Computed values

r2SCAN+rVV10 run on amorphous Si at 2.332 g/cm³ (remark: a learned potential made the glass) finished: pressure = 0.9 GPa
r2SCAN+rVV10 run on non-crystalline C-H (42 at.% H, balance C, 1.477 g/cm3) (remark: a learned potential made the glass) finished: pressure = 1.1 GPa
r2SCAN+rVV10 run on non-crystalline silicon-boron (25 at.% Si and 75 at.% B, 2.494 g/cm3) (remark: a learned potential made the glass) finished: pressure = -0.8 GPa
r2SCAN+rVV10 run on non-crystalline N-Si-H (42.1 at.% Si and 7.7 at.% H, balance N, 2.9 g/cm3) (remark: a learned potential made the glass) finished: pressure = -2.4 GPa
r2SCAN+rVV10 run on amorphous B49H30N21 at 2.272 g/cm³ (remark: a learned potential made the glass) finished: pressure = 9.7 GPa
r2SCAN+rVV10 run on amorphous Si75C17O8 at 2.451 g/cm³ (remark: a learned potential made the glass) finished: pressure = -2.9 GPa
r2SCAN+rVV10 run on non-crystalline C-Si-H (33 at.% Si and 6 at.% H, balance C, 2.788 g/cm3) (remark: a learned potential made the glass) finished: pressure = -1.7 GPa
r2SCAN+rVV10 run on non-crystalline Si-H (12 at.% H, balance Si, 2.258 g/cm3) (remark: a learned potential made the glass) finished: pressure = 1.9 GPa
r2SCAN+rVV10 run on non-crystalline C-H (21 at.% H, balance C, 2.171 g/cm3) (remark: a learned potential made the glass) finished: pressure = 2.0 GPa
r2SCAN+rVV10 run on non-crystalline B-H-N (24 at.% H and 9 at.% N, balance B, 1.426 g/cm3) (remark: a learned potential made the glass) finished: pressure = -1.2 GPa
r2SCAN+rVV10 run on non-crystalline Si–B–N (10 at.% Si, 75 at.% B and 15 at.% N, 2.677 g/cm3) (remark: a learned potential made the glass) finished: pressure = 3.3 GPa
r2SCAN+rVV10 run on amorphous Si91B9 at 2.336 g/cm³ (remark: a learned potential made the glass) finished: pressure = -0.6 GPa